Computed values

Hf3P (Cmcm) by r²SCAN -> volume 19.1 Å³ per atom
NaRbSe (P4/nmm) by HSE -> volume 31.3 Å³ per atom
Cu2TaTi3 (P4/mmm) by r²SCAN (remark: doubtful: this method may have relaxed the cell to another structure than the given one) -> volume 15.4 Å³ per atom
Al4Ni (C2/m) by r²SCAN -> volume 15.2 Å³ per atom
Sc4CSeS2 (I4/mmm) by PET-OMat-S (machine-learned potential) -> volume 17.4 Å³ per atom
TaTi2Si4Ge2 (C2) by r²SCAN -> volume 14.7 Å³ per atom
Au2Ag (Pnma) by MACE-MPA-0 (machine-learned potential) -> volume 18.0 Å³ per atom
Pb3Ti8SiN4 (R-3m) by MACE-MPA-0 (machine-learned potential) -> volume 14.6 Å³ per atom
TlNbOBr4 (C2) by rev-vdW-DF2 -> volume 27.2 Å³ per atom
TaVMoC2 (R3m) by GGA-PBEsol -> volume 11.2 Å³ per atom
Cu3CoAlTa (R3m) by GGA-PBEsol -> volume 12.7 Å³ per atom
Ga3Al3As2Sb4 (C222) by HSE -> volume 21.6 Å³ per atom